Compound	Space group	Functional	Heat of formation [eV atom⁻¹]
Ta2CaB6	Immm	DFT (r2SCAN)	-0.5